DFT (r2SCAN) gives BaIn6Sn (P4/mmm) a C11 of 52.0 GPa, a C12 of 43.6 GPa, a C13 of 25.4 GPa, a C33 of 68.1 GPa, a C44 of 22.1 GPa and a C66 of 7.1 GPa.
DFT (r2SCAN) gives Ca8InPt2 (C2/m) a C11 of 60.2 GPa, a C12 of 19.5 GPa, a C13 of 21.5 GPa, a C22 of 71.1 GPa, a C23 of 16.6 GPa and a C33 of 52.5 GPa.
DFT (r2SCAN) predicts that apatite-type FNaO12P3Sr3Y (P-3) has a C11 of 141 GPa, a C12 of 53.9 GPa, a C13 of 45.3 GPa, a C33 of 167 GPa, a C44 of 33.0 GPa and a C14 of 5.0 GPa.
DFT (r2SCAN) predicts that GeIrZn2 (P6_3/mmc) has a C11 of 277 GPa, a C12 of 186 GPa, a C13 of 55.5 GPa, a C33 of 257 GPa and a C44 of 46.1 GPa.
DFT (r2SCAN) gives CIn2Y6 (Fm-3m) a C11 of 108 GPa, a C12 of 36.4 GPa and a C44 of 50.4 GPa.
r2SCAN+rVV10 predicts that C2H5N4O3PZn (P21/c) has a C46 of 6.6 GPa.
DFT (r2SCAN) predicts that Mg3AuAl3Ge2 (P-62m) has a C11 of 156 GPa, a C12 of 53.8 GPa, a C13 of 39.1 GPa, a C33 of 173 GPa and a C44 of 37.2 GPa.
DFT (r2SCAN) gives BaGa2IrPt (P4/nmm) a C11 of 151 GPa, a C12 of 68.2 GPa, a C13 of 71.9 GPa, a C33 of 119 GPa, a C44 of 40.0 GPa and a C66 of 34.0 GPa.
r2SCAN+rVV10 gives Ba2OSb2Zn2 (P6_3/mmc) a C11 of 101 GPa, a C12 of 39.0 GPa, a C13 of 28.7 GPa, a C33 of 82.2 GPa and a C44 of 41.1 GPa.
DFT (r2SCAN) predicts that GaMg14Sb (Amm2) has a C44 of 18.9 GPa, a C55 of 14.9 GPa and a C66 of 14.6 GPa.
r2SCAN+rVV10 predicts that B2F8Sr (P-3m1) (remark: elastically unstable) has a C11 of 76.3 GPa, a C12 of 23.6 GPa, a C13 of 16.0 GPa, a C33 of 29.6 GPa, a C44 of 18.4 GPa and a C14 of -28.6 GPa.
DFT (r2SCAN) gives Zr3PdPt2Ga2Al (Amm2) a C11 of 204 GPa, a C12 of 130 GPa, a C13 of 134 GPa, a C22 of 262 GPa, a C23 of 102 GPa and a C33 of 259 GPa.
DFT (r2SCAN) gives As3LaRh6Si (P-6m2) a C11 of 309 GPa, a C12 of 130 GPa, a C13 of 150 GPa, a C33 of 276 GPa and a C44 of 63.6 GPa.
r2SCAN+rVV10 predicts that Ba7BiSe5 (Cmcm) has a C11 of 61.8 GPa, a C12 of 26.4 GPa, a C13 of 19.2 GPa, a C22 of 49.4 GPa, a C23 of 23.2 GPa and a C33 of 54.8 GPa.
r2SCAN+U predicts that LaZnFeTiO6 (Pc) has a C44 of 61.6 GPa, a C55 of 79.2 GPa, a C66 of 64.0 GPa, a C15 of 0.5 GPa, a C25 of 0.2 GPa and a C35 of 2.9 GPa.
DFT (r2SCAN) predicts that Au2Nb2Rh (Immm) has a C44 of 103 GPa, a C55 of 7.4 GPa and a C66 of 109 GPa.
r2SCAN+rVV10 gives AgCl6Cs2In double perovskite a C11 of 56.6 GPa, a C12 of 23.1 GPa and a C44 of 12.8 GPa.
DFT (r2SCAN) gives RhSiTi (Pnma) a C11 of 301 GPa, a C12 of 143 GPa, a C13 of 125 GPa, a C22 of 293 GPa, a C23 of 171 GPa and a C33 of 356 GPa.
DFT (r2SCAN) gives kappa-BMo4Zr9 a C11 of 194 GPa, a C12 of 110 GPa, a C13 of 97.6 GPa, a C33 of 224 GPa and a C44 of 47.6 GPa.
r2SCAN+rVV10 gives ErKS2 (R-3m) a C11 of 107 GPa, a C12 of 27.5 GPa, a C13 of 28.4 GPa, a C33 of 84.8 GPa, a C44 of 33.3 GPa and a C14 of 11.8 GPa.
DFT (r2SCAN) predicts that Al2IrLa8 (C2/m) has a C44 of 14.4 GPa, a C55 of 13.3 GPa, a C66 of 23.1 GPa, a C15 of -8.3 GPa, a C25 of 5.9 GPa and a C35 of -0.4 GPa.
DFT (r2SCAN) predicts that O33Ru10Sr11 (P-1) has a C44 of 74.7 GPa, a C55 of 87.7 GPa, a C66 of 70.1 GPa, a C14 of 6.8 GPa, a C15 of -13.1 GPa and a C16 of -1.4 GPa.
DFT (r2SCAN) predicts that CGe2La2Mn2 (C2/m) has a C44 of 74.5 GPa, a C55 of 52.6 GPa, a C66 of 56.2 GPa, a C15 of 8.7 GPa, a C25 of -0.2 GPa and a C35 of -23.5 GPa.
DFT (r2SCAN) predicts that B2In3O12Ta3 (P-62m) has a C11 of 325 GPa, a C12 of 139 GPa, a C13 of 83.1 GPa, a C33 of 312 GPa and a C44 of 36.1 GPa.
DFT (r2SCAN) gives CuIn6Rh5 (P2/m) a C44 of 70.3 GPa, a C55 of 25.6 GPa, a C66 of 74.5 GPa, a C15 of -14.4 GPa, a C25 of 9.6 GPa and a C35 of -3.0 GPa.
r2SCAN+rVV10 gives C9H10N3O9Sm (P-1) a C44 of 12.1 GPa, a C55 of 13.3 GPa, a C66 of 16.7 GPa, a C14 of 4.5 GPa, a C15 of -5.6 GPa and a C16 of 12.6 GPa.
DFT (r2SCAN) predicts that Ba3InRuIrO9 (P63mc) has a C11 of 215 GPa, a C12 of 81.4 GPa, a C13 of 80.8 GPa, a C33 of 235 GPa and a C44 of 22.1 GPa.
DFT (r2SCAN) predicts that Ag2F8Si (C2/m) has a C44 of 4.6 GPa, a C55 of 7.8 GPa, a C66 of 8.5 GPa, a C15 of -9.9 GPa, a C25 of -2.7 GPa and a C35 of -5.8 GPa.
DFT (r2SCAN) predicts that CsNO2 (P3_121) has a C11 of 29.8 GPa, a C12 of 11.8 GPa, a C13 of 13.0 GPa, a C33 of 30.4 GPa, a C44 of 6.4 GPa and a C14 of 0.2 GPa.
r2SCAN+rVV10 gives Sn(BF4)F (Cc) a C46 of 0.2 GPa.
r2SCAN+rVV10 gives C8H6Cl2O2 (P-1) a C45 of -1.3 GPa, a C46 of -2.0 GPa and a C56 of 0.3 GPa.
DFT (r2SCAN) gives Bi2O6Ru (C2/m) a C46 of -6.3 GPa.